DFT-r2SCAN gives cubic RuSn (space group Pm-3m, no. 221) a DOS at the Fermi level (SOC included) of 0.17 per eV per atom.
DFT-r2SCAN predicts that tetragonal Au₂Mg₉Sr (space group I4₁/amd, no. 141) has a DOS at the Fermi level (SOC included) of 0.46 per eV per atom.
DFT-r2SCAN gives tetragonal Cu₄GeSn₃Sr₂ (space group P-4m2, no. 115) a DOS at the Fermi level (SOC included) of 0.39 per eV per atom.
DFT-r2SCAN gives trigonal NNp₂ (space group P-3m1, no. 164) a DOS at the Fermi level (SOC included) of 1.13 per eV per atom.
DFT-r2SCAN gives tetragonal BiGaPt₅ (space group P4/mmm, no. 123) a DOS at the Fermi level (SOC included) of 0.30 per eV per atom.
DFT-r2SCAN predicts that orthorhombic IrSc₃Zn₂ (space group Cmmm, no. 65) has a DOS at the Fermi level (SOC included) of 0.60 per eV per atom and an E_coh (SOC) of 4.22 eV per atom.
DFT-r2SCAN predicts that tetragonal BaIn₂IrZn (space group P4/mmm, no. 123) has a DOS at the Fermi level (SOC included) of 0.63 per eV per atom.
DFT-r2SCAN gives orthorhombic B₅Ir₂Mo₂Pt (space group Imm2, no. 44) a DOS at the Fermi level (SOC included) of 0.39 per eV per atom.
r2SCAN+rVV10 gives RbMnThSe3 (space group Cmcm) a DOS at the Fermi level (SOC included) of 0.24 per eV per atom.
DFT-r2SCAN gives Pd5HgP (space group P4/mmm) a DOS at the Fermi level (SOC included) of 0.35 per eV per atom.
DFT-r2SCAN predicts that Sr2Ir4SnAs3 (space group P-4m2) has a DOS at the Fermi level (SOC included) of 0.36 per eV per atom.
r2SCAN+rVV10 predicts that TaNiS5 (space group Cmcm) has a DOS at the Fermi level (SOC included) of 0.21 per eV per atom and an E_coh (SOC) of 4.66 eV per atom.